Compound; Space group; Theory; Bulk modulus [GPa]
SnZrHfS₃Se₃; Cm; PET-OMAD-S+D3(BJ) (machine-learned potential); 45